Calculated properties

bare Ru(0001), isopropoxodimethylaluminium adsorbed on a full inhibitor layer of acetic acid (bound by AcOH → C2H3O2* + ½ H2; 7.6 per nm²), less one molecule per cell,, 1.57 nm² cell, gas at 10 Pa; transition-state theory on rev-vdW-DF2//r²SCAN+rVV10 (remark: not checked against measurements; the inhibitors move aside, over an unknown barrier; with estimated vibrations); base-10 logarithm of the equilibrium fractional coverage of the intact adsorbate at 250 °C, without reactions: -8.3
isolated Ca atom dissolved in a-SiOC (9% C, no H), cell average, taking the minimum-energy configuration from each cell; r²SCAN (remark: not checked against measurements; the glass is a bond-switching model; a charge between them is left out, as it didn't stay on the guest); (+2/0) CTL above the VBM: 2.83 eV
cyclo[CCHCHCHCHCH] adsorbed on Al-terminated γ-TiAl(110); RPBE//rev-vdW-DF2 (remark: the same calculation in rev-vdW-DF2 missed its lab check); ΔEf [CH4(g)/H2(g) reference]: 7.95 eV
rutile TiO2 with 2 In for Ti and 1 O vacancy in 12 formula units, lowest arrangement found, stress-free, space group Pm, the ideal rutile cell's axes a ≤ b, single domain at 0 K and fixed strain; LDA (remark: the same calculation in r2SCAN+rVV10 missed its lab check; the rutile cell can't hold a distortion that may lower it; seems to include a switch that may be irreversible; the cell is polar, so this may be a frozen ferroelectric's response; undoped rutile TiO2 comes out much too soft); εr along c between E = −1 and +1 MV/cm: 123; induced polarization P_ind at E = 1 MV/cm (along c, stiffer polarity): 6.61 μC cm⁻²; energy-storage density W at E = 1 MV/cm (E ∥ c, stiffer polarity): 3.02 J/cm³; polarization change ΔP from 0 to 1 MV/cm along the softer of the ±c directions: 14.99 μC cm⁻²; ESD at 1 MV/cm (along c, softer polarity): 6.59 J/cm³
(101)-oriented α-cristobalite SiO2 with 4.9 × 10¹⁴ surface F atoms/cm², N atom (bonded to H and 2 C, and to Si of the surface) of intact adsorbed HNMe2, adsorbate coverage of 0.61 per nm²; r²SCAN ΔSCF on r²SCAN+rVV10 geometries (remark: not checked against measurements); core-level N 1s binding-energy shift (relative to N bonded to H and 2 C in gaseous HNMe2): 2.12 eV; initial-state part of the N 1s shift (relative to N bonded to H and 2 C in gaseous HNMe2): 3.21 eV; final-state (screening) part of the N 1s shift (relative to N bonded to H and 2 C in gaseous HNMe2): -1.09 eV
Co(CO)3(NO) on clean Ge(100)-p(2×2) with buckled dimers, not dissociated, surface concentration 0.78E14 cm-2; ωB97M-V//r²SCAN+rVV10 (remark: the same calculation in r2SCAN+rVV10 missed its lab check); electronic adsorption energy ΔE_ads, exothermic negative: -1.37 eV
InLa2Ni2 (space group P4/mbm), DFT-r2SCAN optimised crystal structure; PBEsol; Sharvin conductance per unit area through the (001) plane: 0.495 ×10¹⁵ S/m²; Sharvin conductance per unit area through the (100) plane: 0.417 ×10¹⁵ S/m²; Sharvin conductance per unit area through the (110) plane: 0.425 ×10¹⁵ S/m²; Sharvin conductance per unit area through the (101) plane: 0.499 ×10¹⁵ S/m²; Sharvin conductance per unit area through the (111) plane: 0.497 ×10¹⁵ S/m²
CoSi2(001)/Pca2_1-Hf0.5Zr0.5O2(001)/CoSi2(001) junction in short circuit with Si termination of both electrodes, 6 cation planes across the film, ordered alloy configuration, misfit taken up by straining the fluorite-type CoSi2, abrupt single-domain approximation, P measured from cubic fluorite; r²SCAN+rVV10 (remark: not checked against measurements); mean out-of-plane polar shift between the cation and anion sublattices in the bulk: 0.29 Å
surface step AlH3I* + TiI3* → TiHI3* + AlH2I* on the aluminum-terminated (110) face of Al3Ti; harmonic transition-state theory on optB88-vdW//rev-vdW-DF2 (remark: the same calculation in rev-vdW-DF2 missed its lab check on barriers); common logarithm of the rate constant of the forward reaction in s⁻¹ per site, at 200 °C and unit coverages: 10.7; common logarithm of the rate constant of the forward reaction in s⁻¹ per site, at 300 °C and unit coverages: 11.1; common logarithm of the rate constant of the forward reaction in s⁻¹ per site, at 400 °C and unit coverages: 11.3; log10 of the site-normalized backward rate constant in s⁻¹ at unit coverages, 300 °C: 8.3
amorphous In-Ga-Zn oxide (In:Ga:Zn = 3:1:1), O atom (bonded to 2 In, 1 Ga and 1 Zn; 3.42 Å from the defect) at an O vacancy holding one H (charge +1; as H on metal; the missing O was bonded to 1 In and 3 Zn; nearest metals In at 2.0 Å, Zn at 2.1 Å, Zn at 2.2 Å, Zn at 2.7 Å and Zn at 3.2 Å); HSE06 on r²SCAN geometries (remark: such values missed their lab check; a learned potential made the glass); oxygen-17 quadrupolar coupling C_Q: 2.82 MHz
amorphous Ga-Zn-O with Ga:Zn = 2:1, Ga atom (neighbours O at 1.83, 1.85, 1.87 and 1.88 Å; nearest metal Ga at 3.03 Å; 4.53 Å from the defect) at an O vacancy (charge +1; the missing O was bonded to 2 Ga and 1 Zn; nearest metals Ga at 1.7 Å, Ga at 1.8 Å, Zn at 2.2 Å, Zn at 3.0 Å and Ga at 3.0 Å); LAK on r²SCAN geometries (remark: a learned potential made the glass; this form is never the stable one in HSE06); s-projected atomic spin population (PAW sphere): 0.003 electrons; p-orbital spin population in the atom's PAW sphere: 0.003 electrons; d-projected spin population within the atomic PAW sphere: 0.001 electrons
D022 Ni3Ta, (110) single crystal, in-plane transport perpendicular to [1-11], fully diffuse surface scattering (p = 0); r²SCAN + a Boltzmann size-effect model (remark: not checked against measurements; its bulk resistivity comes from a calculation that missed its lab check); film resistivity ρ at t = 5 nm, T = 295 K: 25.6 uOhm cm; film resistivity ρ at t = 10 nm, T = 295 K: 18.0 uOhm cm; film resistivity ρ at t = 20 nm, T = 295 K: 13.7 uOhm cm
bare TiN(100), reaction C4H9S* → C4H8 + SH* at a full inhibitor layer of butanethiol (bound by BuSH → C4H9S* + ½ H2; 5.6 per nm²), 1.78 nm² cell; r²SCAN+rVV10 (remark: this method missed its lab check on layers' densities and losses); reaction barrier: 2.72 eV; largest local barrier along the path, from an on-path minimum: 2.79 eV; reaction energy to the adsorbed products: 0.76 eV; overall reaction energy to the desorbed, non-interacting products: 1.16 eV; energy cost of desorbing the volatile by-product: 0.41 eV
splitting of Co(CO)2* into Co(CO)* + CO* on the mixed cobalt/silicon-terminated CoSi(100) surface; r²SCAN+rVV10//rev-vdW-DF2 (remark: this method puts whole depositions too far uphill; the energy of spin polarization is rev-vdW-DF2's; the slab's lower magnetic state isn't used); ΔEr (each adsorbed species calculated separately): 0.05 eV
clean amorphous InGaZnO4 surface, F atom (bonded to Mo; one of 4 alike) of intact adsorbed MoF6, adsorbate coverage of 0.86 per nm²; r²SCAN+rVV10 (remark: one small patch, and a learned potential made the glass; partly dissociated, with a bond stretched by over 18%; a bond of the surface opens); r(F-Mo): 1.84 Å; height above the topmost non-hydrogen atom of the adsorbate-free surface: 1.9 Å
MoSi2 (space group I4/mmm), aluminum diffusion via vacancies, Si-site substitutional–vacancy pair, vacancy also on the Si site; PBEsol on r²SCAN geometries (remark: not checked against measurements; activation energies built on it missed their lab check); in-plane migration barrier, (001) plane: 0.58 eV; upper bound on the 3D migration barrier: 1.75 eV; highest saddle-point energy for solute jumps, relative to the most stable solute–vacancy pair: 0.48 eV